| Formula | Space group | System | Functional | Remark | Result | lab value |
|---|---|---|---|---|---|---|
| FeB-type BMn | - | +0.75% uniaxial strain along [010] | PBEsol | - | computed band-gap energy 0.0 eV | unstrained BMn (Pnma): band gap 0 eV (a metal, no gap) |
| InMnTa₂ | P4/mmm, tetragonal | - | vdW-DF2 | doubtful: differences from other cells or methods may come from unequal k-meshes, smearings or other settings | G_H 53.86 GPa; Young's modulus (Voigt–Reuss–Hill average) 142.1 GPa; c44 34.70 GPa | - |
| BiO₂Y₂ | I4/mmm, tetragonal | at 7.5 GPa | PBEsol | - | electronic DOS in a window of about ±0.2 eV centered on the Fermi energy 0.116 states/eV per atom | - |
| Ag₃Sr | P6₃/mmc, hexagonal | - | SOGGA | - | energy relative to the R-3m phase -17.59 meV/atom | - |
| Re₇V₂ | P-3m1, trigonal | -2.4% biaxial strain in the (0001) plane, other dimensions held | HSE06 | - | computed band-gap energy 0.0 eV | - |
| AgBiSn | Cm, monoclinic | - | PET-OMat-S (machine-learned potential) | without LO-TO splitting | highest-frequency Γ mode without LO–TO splitting 107 cm⁻¹ | - |
| ordered Cs₀.₅Rb₀.₅Li₂As | Pmm2, orthorhombic | - | PBEsol | - | G_H 12.05 GPa; Young's modulus (Voigt–Reuss–Hill average) 30.14 GPa; ν_VRH 0.251; longitudinal wave velocity of the polycrystalline aggregate 3.341 km/s; shear sound speed (polycrystalline) 1.928 km/s | - |
| NpS | Pm-3m | - | PBEsol | without LO-TO splitting | highest-frequency Γ mode without LO–TO splitting 202 cm⁻¹ | - |